Crystal  Space group  Case  Functional  Remark  ⁶⁹Ga isotropic hyperfine coupling [MHz]  b(⁶⁹Ga) (axial hf term, A∥ = a + 2b) [MHz]
β-Ga2O3  C2/m  substitutional Se on the O site, charge +1, spin 1/2, on the O site with 3 Ga at a mean 1.91 Å, about C1 symmetry, nucleus: Ga with 3 O at 1.81 to 1.83 Å and 1 Se at 2.32 Å, 2.32 Å from the atom with the most spin  HSE06  this charge is never the stable one; the isotropic part lacks core polarization  -41.1  -1.40
wurtzite GaN  P63mc  substitutional Fe on the Ga site next to substitutional Li on the Ga site, charge 0, spin 5/2, about C1 symmetry, nucleus: Ga with 4 N at 1.94 to 1.95 Å, 3.21 Å from the atom with the most spin  PBEsol on HSE06 geometries  the ground state is unsure; may be spin-contaminated; not a gapped ground state in this method; the isotropic part lacks core polarization  17.1  2.37
zinc-blende GaAs  F-43m  substitutional Mg on the Ga site next to the H interstitial, charge -1, spin 1/2, about Cs symmetry, nucleus: Ga with 4 As at 2.41 to 2.47 Å, 4.86 Å from the atom with the most spin  PBEsol on HSE06 geometries  this charge is never the stable one; not fully relaxed; the isotropic part lacks core polarization  220  3.94